## monoclinic MnF3·3H2O in P2_1/c, #14
r2SCAN+U+rVV10 results
average Bader charge of Mn: 2.02 e
average Bader charge of O: -1.26 e
average Bader charge of H: 0.65 e
average Bader charge of F: -0.73 e

## MgZrAu in P63/mmc
r2SCAN results
average QTAIM atomic volume of Mg: 6.7 Å^3
average QTAIM atomic volume of Zr: 16.0 Å^3
average QTAIM atomic volume of Au: 36.6 Å^3

## tetragonal La2Pt4ZnSb3 in P-4m2, #115
r2SCAN results
σ_abs/V for a small spherical nanoparticle in water at λ = 400–700 nm: 17 μm²/μm³
σ_abs/V for a small spherical nanoparticle in water at λ = 700–1350 nm: 8.1 μm²/μm³

## trigonal Nb3V2W4 in P-3m1, #164
r2SCAN results
real relative permittivity (n² − k²) at 633 nm: -2.7
ε2 at 633 nm: 26

## rhombohedral HoZnPO in R-3m, #166
r2SCAN shifted to the HSE06 gap results
RI at 589 nm (polarization ⊥ c): 2.98
refractive index n in the crystallographic c direction at λ = 589 nm: 3.00

## CuScSnS3 in P21/m
r2SCAN results
B/G: 1.83
longitudinal elastic wave velocity (vl): 4.37 km/s
transverse wave speed cT: 2.46 km/s
average speed of sound: 2.73 km/s
characteristic Debye temperature Θ: 299 K
κL,min: 0.70 W/mK

## tetragonal RuIr2 in I4/mmm, #139
r2SCAN results
absorptive part ε2 of the interband dielectric function averaged from 800 to 2500 nm: 63

## tetragonal Ca2Au2Al6Si3 in I4mm, #107
r2SCAN results
average QTAIM atomic volume of Ca: 14.1 Å^3
average QTAIM atomic volume of Au: 36.7 Å^3
average QTAIM atomic volume of Al: 8.8 Å^3
average QTAIM atomic volume of Si: 30.5 Å^3

## orthorhombic Zr4CuO2 in Cmcm, #63
r2SCAN results
σ_abs/V for a small spherical nanoparticle in water at λ = 400–700 nm: 16 μm²/μm³
σ_abs/V for a small spherical nanoparticle in water at λ = 700–1350 nm: 5.0 μm²/μm³

## orthorhombic Ba2AgZn3 in Fmmm, #69
r2SCAN results
bare plasma frequency ωpl: 3.87 eV
√⟨v_F²⟩: 5.19 ×10⁵ m/s
electrical resistivity times electron MFP: 18.8 ×10⁻¹⁶ Ω m²
ωp,min: 3.58 eV
max. plasma freq.: 4.06 eV
product of bulk resistivity and mean free path (ρ0λ) along the optimal axis: 18.5 ×10⁻¹⁶ Ω m²

## monoclinic Sc4Bi2AsP in P2/m, #10
r2SCAN results
calculated E_gap with SO coupling: 0.00 eV

## monoclinic CsBaCuBr4 in P2_1/m, #11
r2SCAN+rVV10 shifted to the HSE06 gap results
refractive index extrapolated to infinite wavelength: 1.83
clamped-ion dielectric permittivity ε(∞): 3.35
refractive index at a wavelength of 589 nm: 1.87
long-wavelength refractive-index anisotropy: 0.044
birefringence at 589 nm: 0.048
νd: 32